DFT results

[r2SCAN+rVV10] NbWTiC₃ (P3m1): density of electronic states g(E) within roughly 0.2 eV on either side of the Fermi level = 0.432 states/eV per atom